First-principles data

compound; space group; case; functional; remark; formation energy [eV/atom]
MgCu₂SiSTe₃; Cm; -; PET-OMAD-S+D3(BJ) (machine-learned potential); -; -0.29
Zn₇S₅Te₂; Cm; -; HSE; doubtful: it includes the strain energy of another functional's geometry; -0.83
LaCe2Sn3Bi6; C2/m; -; r²SCAN; -; -0.50
ordered CdSe₀.₂₅S₀.₅Te₀.₂₅; Cm; -; r²SCAN; -; -0.70
Sc8Fe2In3Ga3; I4/mmm; -; r2SCAN+rVV10; -; -0.44
MgHf₂Ni₂; P4/mbm; -; rMS-RPBEl; doubtful: it includes the strain energy of another functional's geometry; -0.39
Sc6IrCo5; Cmmm; -; r2SCAN+rVV10; doubtful: it includes the strain energy of another functional's geometry; -0.46
TaTi3Si4; Cmc21; -; r²SCAN; -; -0.73
ScTi₃Co₆Ni₂; R3m; -; r²SCAN; doubtful; -0.29
WMn2Ga; P4/mmm; -; GGA-PBEsol; -; -0.10
WTa₂Nb₄; C2/m; -; PET-MAD-S 1.6 (machine-learned potential); -; -0.02
Ta₅W₃; P4/mmm; -; GGA-PBEsol; -; -0.08
ordered Hf₀.₅Zr₀.₅W₂; F-43m; -; MACE-MPA-0 (machine-learned potential); -; -0.16
BiSbSTe₂; Cm; 2D sheet, 1 layer; rev-vdW-DF2; -; -0.15
LiAgGa₂S₄; I-4; -; HSE; -; -0.91
MoNbAs₃; C2/m; -; MACE-MPA-0 (machine-learned potential); -; -0.37
La2Ir2Ni; Immm; -; r²SCAN; -; -0.62
Nb₂Mo₃; P4/mmm; -; MS1; doubtful: it includes the strain energy of another functional's geometry; -0.12
ZrS₂IBr; P-1; 2D sheet, 1 layer; rev-vdW-DF2; -; -1.27
Li₉BiSb₂; Immm; -; PET-MAD-S 1.6 (machine-learned potential); -; -0.70
Zr₂Ti₂Fe₂As₃; Amm2; -; GGA-PBEsol; -; -0.85
Be2Cd3SSe4; Imm2; -; GGA-PBEsol; -; -0.62
AsSe₂; C2/m; -; r²SCAN; doubtful: it includes the strain energy of another functional's geometry; -0.07
LaY₅As₆; C2/m; -; PET-OMAD-S (machine-learned potential); -; -1.54